Calculated properties

L12 NbRu₃ (Pm3̄m, no. 221), platinum at the ruthenium position (Pt(Ru)), 1 in every 24 substituted | HISS | D(E) averaged from about 0.4 eV below to about 0.4 eV above EF 0.758 states/eV per atom
Mn₂Fe₂Co (I4/mmm, no. 139) | DFT-r2SCAN | D(E) averaged from about 0.4 eV below to about 0.4 eV above EF 0.719 states/eV per atom | degree of spin polarisation around EF 38.99 % | largest atomic spin magnetic moment 2.947 μ_B
AuCuIn₄ (P4/mmm, no. 123), neutral missing gold atom (V(Au)), 24 atoms/cell | DFT-r2SCAN | D(E) averaged from about 0.4 eV below to about 0.4 eV above EF 0.341 states/eV per atom
Mg2Ag5Cu (Pbam), Au substituting for Mg, 1 in 8 | DFT-PBEsol | D(E) averaged from about 0.4 eV below to about 0.4 eV above EF 0.280 states/eV per atom
ScZr9In2 (P4/mmm) | DFT (LDA) | D(E) averaged from about 0.4 eV below to about 0.4 eV above EF 1.182 states/eV per atom
Ba₂SmCu₃O₆ (P4/mmm, no. 123) | DFT-PBEsol | D(E) averaged from about 0.4 eV below to about 0.4 eV above EF 0.768 states/eV per atom | degree of spin polarisation around EF 55.06 % | largest atomic spin magnetic moment 4.969 μ_B
Hf₅Ru₆Sn (Immm, no. 71), scandium at the hafnium position (Sc(Hf)) (site 2 of 3), 20% Sc doping | LAK | D(E) averaged from about 0.4 eV below to about 0.4 eV above EF 0.298 states/eV per atom
Cu₂HfP₂ (P3̄m1, no. 164), scandium at the hafnium position (Sc(Hf)), 1 in every 6 substituted | DFT-HSE06 | D(E) averaged from about 0.4 eV below to about 0.4 eV above EF 0.092 states/eV per atom